Calculated properties

formula  symmetry  system  theory  average volume per atom [A^3/atom]
rhombohedral InGaCrAlO6  R3, No. 146  parallel spin alignment  PBEsol  10
monoclinic CF4  C2/c, No. 15  8 GPa  r²SCAN+D3(BJ)-ATM  9
rhombohedral NaLi3Au4Br8  R-3m, No. 166  biaxially strained by -1.2% in the (0001) plane  vdW-DF2  30
monoclinic AlTeS  P2_1/c, No. 14  -  PBEsol  23